DFT results

Formula & Symmetry & Functional & Bulk modulus [GPa] \\
\hline
LaAl$_{2}$SiSn & P3m1, trigonal & HSE & 67 \\